Simulation summary

r²SCAN predicts that neutral V(Cu) in Cu2 Mo1 Ti5 in I4/mmm (32-atom cell, from the pure elements) has an energy of formation of 1.51 eV.
r²SCAN gives a (100) film of HgTlCl (about 9 Å thick (on the ordered crystal's own axes), with F for the outermost Cl) an electron affinity of 3.14 eV.
LDA predicts that Mg1 Sc3 Sn1 Zr3 in Pm has an electronic DOS in a window of about ±0.4 eV centered on the Fermi energy of 1.290 states/eV per atom.
HSE06 predicts that the (1 0 0) face of F1 H2 K3 in Immm (9.7 Å film) has a separation of the film's two opposite outermost atomic planes of 7.722 Å and a shortest nearest-neighbor distance of 2.537 Å.